{"compound": "zinc-blende GaAs", "space_group": "F-43m, no. 216", "system": "Ga on the As site paired with interstitial H (Ga_As–H_i), charge 0, spin 1/2, about Cs symmetry, nucleus: As with 4 Ga at 2.44 to 2.46 Å, 4.11 Å from the atom with the most spin, mean of 2 alike", "method": "PBEsol on HSE06 geometries", "remark": "the isotropic part lacks core polarization; in a test radical the isotropic part was over 25% off the all-electron value", "⁷⁵As isotropic hyperfine coupling constant a_iso [MHz]": 21.1, "b(⁷⁵As) (anisotropic hf term, A∥ = a + 2b) [MHz]": 13.7}